C (space group Fd-3m), Co on C's site, charge -2, spin 3/2, about Td symmetry, nucleus: C with 4 C at 1.52 to 1.55 Å, 3.92 Å from the atom with the most spin, mean of 12 alike by DFT-HSE06 -> carbon-13 contact hyperfine coupling 7.55 MHz, b(¹³C) (where A∥ = a + 2b) 0.74 MHz, atomic spin population (Voronoi partitioning) 0.015 electrons, PAW-sphere s spin population of the atom 0.003 electrons, p-projected spin magnetization within the atom's PAW sphere 0.009 electrons
3C-silicon carbide, boron replacing silicon next to a silicon-site vacancy, 3C polytype, charge -1, spin 1, about Cs symmetry, nucleus: C with 1 B at 1.79 Å and 3 Si at 1.88 Å, 6.25 Å from the atom with the most spin by DD-PBE0 on HSE06 geometries (remark: the ground state is unsure; may be spin-contaminated) -> carbon-13 contact hyperfine coupling -14.4 MHz, b(¹³C) (where A∥ = a + 2b) -1.36 MHz, atomic spin population (Voronoi partitioning) -0.031 electrons